First-principles data

At the HISS level, CaO₂ (calcium dioxide) [Immm] shows a bulk modulus B0 of 104 GPa.
According to EAM (force field), Co₂CuPtNi₃ [P-1] has a bulk modulus B0 of 186 GPa.
At the GGA-PBEsol level, Au₂Ag₇ [P-31m] shows a bulk modulus B0 of 131 GPa.
According to SevenNet-0 (machine-learned potential), NaBGeO₄ [I-4] has a bulk modulus B0 of 82 GPa.
According to GGA-PBEsol, Pb₄Cd₃S₅Te₂ [Cm] has a bulk modulus B0 of 56 GPa.
According to r2SCAN meta-GGA, Pd₅O₈ [F-43m] has a bulk modulus B0 of 131 GPa.
According to SevenNet-0 (machine-learned potential), IrNi [I4₁/amd] has a bulk modulus B0 of 280 GPa.
According to GGA-PBEsol, La₂AgIn₃ [P3m1] has a bulk modulus B0 of 61 GPa.
According to GGA-PBEsol, Mo₅Cr₃N₈ [P3m1] has a bulk modulus B0 of 377 GPa.
According to GGA-PBEsol, NbW₅Mo₄ [P4/mmm] has a bulk modulus B0 of 294 GPa.
According to DFT-LDA, Mg₂Cd₂S₃Se [Pmmm] has a bulk modulus B0 of 84 GPa.
According to PET-OMat-S (machine-learned potential), CaSiN₂ (calcium silicon nitride) [I-42d] has a bulk modulus B0 of 134 GPa.